* CH2N on Ru(0001): rev-vdW-DF2 net Bader charge on the adsorbate -0.63 e, work function change on adsorption (one adsorbate per 1.02 nm²) -0.35 eV, highest harmonic wavenumber of the adsorbate 3080 cm-1
* Ti(OMe)4 adsorbed on amorphous SiO2 with 4.1 OH per nm², coverage 0.69 × 10¹⁴ cm⁻², molecular state: r2SCAN+rVV10 (remark: one small patch, and a learned potential made the glass; the surface is metastable, as it has a lower form) net Bader charge on the adsorbate -0.05 e, vacuum level shift on adsorption -0.76 eV
* XeF2 adsorbate on a fluorinated m-HfO2(-111) slab, 18.3 F atoms/nm², coverage 0.76 × 10¹⁴ cm⁻², molecular state: r2SCAN+rVV10 (remark: the surface is metastable, as it has a lower form; a bond of the surface opens) net Bader charge on the adsorbate 0.09 e, vacuum level shift on adsorption -0.59 eV
* HfI4 adsorbed on the bare (110) facet of Mo, coverage 0.89 × 10¹⁴ cm⁻², molecular state: r2SCAN+rVV10 (remark: partly dissociated, with a bond stretched by over 18%) net Bader charge on the adsorbate -0.82 e, work function change on adsorption -0.91 eV
* NO adsorbed on the bare (111) facet of Rh, coverage 1.01 × 10¹⁴ cm⁻², molecular state: r2SCAN+rVV10 net Bader charge on the adsorbate -0.51 e, work function change on adsorption 0.23 eV, magnitude of the adsorbate's Hirshfeld spin moment 0.00 μB